First-principles data

α-Ga$_2$O$_3$ (R-3c) containing 1.3×10²¹ cm⁻³ substitutional Al on Ga sites (3.12% site fraction) (periodic array of neutral dopants, at the undoped r2SCAN lattice, site symmetry 3) was studied in r²SCAN (remark: not checked against measurements), where its mean Al nearest-neighbour bond length equals 1.935 Å, its shortest Al nearest-neighbor distance equals 1.882 Å, its longest bond distance from Al to its first coordination shell equals 1.988 Å, its off-centre displacement of aluminum equals 0.06 Å and its average distance from the original host atom to its nearest neighbors before substitution equals 1.999 Å.